First-principles data

According to rev-vdW-DF2, Mg4ZnCdO6 in No. 12 (remark: doubtful: it includes the strain energy of another functional's geometry) has an alloy formation enthalpy from the P-3m1 parent compounds Mg2CdO3 and Mg2ZnO3 of 18.83 meV atom⁻¹.